First-principles data

compound & case & theory & site spin magnetisation (Voronoi-cell integration) [electrons] \\
\hline
4H-SiC & missing C atom paired with a substitutional vanadium impurity at the Si site, 4H polytype, charge +2, spin 1/2, on the hexagonal site of C and the quasi-cubic site of Si, about Cs symmetry, nucleus: Si with 3 C at 1.84 to 1.86 Å, 2.94 Å from the atom with the most spin & PBEsol on HSE06 geometries & 0.025 \\